* Br in place of one Si atom 5.0 Å below the Si/Ti-terminated TiSi(210) surface, axes b < c < a: BEEF-vdW on rescaled rev-vdW-DF2 geometries (remark: the same calculation in rev-vdW-DF2 missed its lab check on pure metals) substitution energy (Br taken from gaseous HBr minus ½ H2, Si returned to solid Si) 3.40 eV
* α-cristobalite SiO2(101) with a single-silanol density of 4.9 nm⁻², band of the torsion of OH bonded to Si (one mode per cell) at the reacting site before the step Hf-O-H* + AlMe3 → Hf-O-AlMe2* + CH4 (earlier: HfCl4 binds at O-H and loses Cl as HCl, then H2O replaces the grafted group's Cl with OH, releasing HCl (three times)), 1.6 nm² cell: rev-vdW-DF2 (remark: not checked against measurements) infrared intensity (per cell, field normal to the surface) 21 km/mol
* monoclinic zirconia, hafnium-nitrogen pair (Hf_{Zr}–N_{O}), charge -1, on the O site with 4 Zr at 2.15 to 2.27 Å, atom: N with 3 Zr at 2.12 to 2.19 Å, 1 Hf at 2.18 Å and 4 O at 2.60 to 2.72 Å, part of the defect: r2SCAN meta-GGA Bader charge of N (ground state) -1.68 e
* clean InN(0001)-2×2 with In adatoms, reaction NH3(g) → NH2* + H* (dissociative adsorption; NH2 goes to the In rest atom and H to the In adatom) at an adatom and the nearest rest atom (bare In and bare In), 1.30 nm² cell: r²SCAN+rVV10 (remark: not checked against measurements) adsorption energy before reaction (negative if bound) -1.42 eV
* the gas-phase abstraction Ta(CH3)3Cl2 + Cl → Ta(CH2)(CH3)2Cl2 + HCl: PBE0-D3(BJ)//ωB97X-D3(BJ) (remark: the same calculation in ωB97M-V missed its lab check on activation energies; the saddle lies below the separated products) activation enthalpy at 298 K (from separated reactants, doublet path) -37.1 kJ/mol
* a-In-Zn-O (cation ratio In:Zn = 5:1), In atom (bonded to 6 O; 2.61 Å from the defect) at interstitial H (charge -1; as a hydroxyl; nearest metals In at 2.5 Å, In at 2.6 Å, In at 2.6 Å, In at 2.8 Å and In at 2.9 Å): r2SCAN meta-GGA (remark: not checked against measurements; a learned potential made the glass; it may ionize in a larger cell; metals trap two of the electrons, and in HSE06 such forms are almost never as stable as charge +1; without the cell's charged background, about 0.2 eV higher per unit of positive charge; with the core hole its sign may differ) initial-state In 1s binding-energy shift (relative to its element's mean in the defect-free film) -0.49 eV, initial-state In 1s binding-energy shift (relative to the same atom without the defect) 0.15 eV
* Pca2_1 Hf0.5Zr0.5O2 (001) slab in vacuum (6 cation layers), polar axis c, Hf and Zr in alternate planes, 1×2 cell, with 2 × (OH⁻ added on the positive face and H⁺ added on the negative face), doped with 1 Zn for Hf and 1 O vacancy per 53 Å² cell, dopants in the middle layers: r²SCAN+rVV10 (remark: not checked against measurements; the doped film is only metastable; includes a rearrangement of a face) solution energy (taking up wurtzite ZnO and giving off monoclinic HfO2) 1.247 eV per Zn
* HfO2 in Pca21, C on O's site next to Y on Hf's site, charge 0, spin 1/2, on the O site with 4 Hf at a mean 2.18 Å, about C1 symmetry, nucleus: Hf with 6 O at 2.06 to 2.24 Å and 1 C at 2.38 Å, 2.38 Å from the atom with the most spin: DD-PBE0 on HSE06 geometries (remark: the electron may be partly the host's own; the isotropic part lacks core polarization) isotropic ¹⁷⁷Hf hyperfine coupling a 71.6 MHz, axial ¹⁷⁷Hf hyperfine coupling b (A∥ = a + 2b) 7.08 MHz
* the aqueous cleavage of the Si-N bond of Si(NH2)3-NH2 (a cluster model of silicon nitride) by HF2⁻ with NH4⁺, 3 further explicit waters, etchant at 1 mol/L, its parts already together, associative path: r²SCAN-D4/SMD//B3LYP-D4 (remark: this method missed its lab check) Gibbs energy of the second transition state relative to the separated reactants (H transfer, 25 °C) -37.7 kJ/mol, Gibbs energy of the third intermediate relative to the separated reactants (adduct, 25 °C) -43.2 kJ/mol
* α-Al2O3 in R-3c, Hf on Al's site next to Zn on Al's site, charge +1, spin 1/2, about C1 symmetry, nucleus: Hf with 6 O at 1.99 to 2.09 Å, part of the defect, 3.98 Å from the atom with the most spin: HSE06 hybrid DFT (remark: HSE06, which gave the structure, may spread the hole too far; the isotropic part lacks core polarization) principal ¹⁷⁷Hf hyperfine value (smallest in size) -3.41 MHz, principal ¹⁷⁷Hf hyperfine value (middle in size) -3.69 MHz, principal ¹⁷⁷Hf hyperfine value (largest in size) -3.87 MHz
* a-Ga-Zn-O (cation ratio Ga:Zn = 1:1), Zn atom (with a share of the trapped electrons; neighbours O at 2.03, 2.09 and 2.36 Å; nearest metal Zn at 2.40 Å; 2.82 Å from the defect) at an O vacancy holding one H (charge -1; as H on metal; the missing O was bonded to 2 Ga and 2 Zn; nearest metals Ga at 1.7 Å, Zn at 2.1 Å, Ga at 2.3 Å, Zn at 2.4 Å and Zn at 2.8 Å): HSE06 ΔSCF on r²SCAN geometries (remark: not checked against measurements; a learned potential made the glass; it may ionize in a larger cell; metals trap two of the electrons; without the cell's charged background, about 0.2 eV higher per unit of positive charge) core-level Zn 2p binding-energy shift (relative to its element's mean in the defect-free film) -0.28 eV
* titanium nitride in Fm-3m, vacancy-assisted osmium migration, on N's site, paired with a vacancy of N, rich limits set by the pure elements or spontaneous vacancies, ignoring other compounds: r2SCAN meta-GGA (remark: this method missed its lab check; diffusion in real samples may be far faster) activation energy of diffusion with equilibrium vacancies (Ti-rich) 2.44 eV, activation energy of diffusion with equilibrium vacancies (N-rich) 4.66 eV